## (0001) quartz-type germanium dioxide surface, 9.5 Å slab
DFT (PBE) results
electron affinity: 4.9 eV

## ordered Ge0.1875Si0.8125 (Cm), P-for-Si substitution (P_Si) (site 6 of 13), substituted fraction x = 1/26
DFT (PBEsol) results
remark: doubtful: it includes the strain energy of another functional's geometry
energy of substitution: 0.1 eV

## (1 0 1) thallium monoselenide surface (I4/mcm), 7.8 Å slab
DFT (PBE) results
electron affinity: 4.2 eV

## GeSi3C3Sn (P3m1), Sb-for-Ge substitution (Sb_Ge), substituted fraction x = 1/4
DFT (PBE) results
cell parameter a: 3.306 Å
unit-cell parameter c: 12.28 Å
average distance from the impurity site to the 4 nearest atoms: 2.656 Å
ΔV/V (per-atom volumes): 1.338 %

## (1 0 1) yttrium oxychloride surface (P4/nmm), 13.2 Å slab
DFT-LDA results
electron affinity: 2.3 eV

## ordered NiGe0.5Si0.5 (Pmn21)
DFT (PBE) results
remark: doubtful
cell parameter a: 3.362 Å

## (0 1 0) ordered Hf0.5Ti0.5Si2 surface (Amm2), 7.2 Å slab
PET-MAD-S 1.6 (machine-learned potential) results
surface energy γ: 2.1 J/m2

## (1 1 0) ordered Ge0.5Si0.5O2 surface (I41md), 8.6 Å slab
DFT-LDA results
electron affinity: 5.8 eV

## (11-20) PtCoO2 delafossite surface, 8.4 Å slab
PBE+U results
density of states N(E) averaged over approximately E_F ± 0.2 eV: 0.299 states/eV per atom

## Ag2Cu2Al (R3m)
DFT (PBEsol) results
formation energy: 0.0 eV/atom

## (0 0 1) AgZr2 surface (I4/mmm), 6.1 Å slab
DFT (PBE) results
surface energy γ: 2.3 J/m2

## copper(I) chloride (P42/ncm), freestanding sheet, layer count 3
PBE+D3(BJ) results
ionization potential: 5.8 eV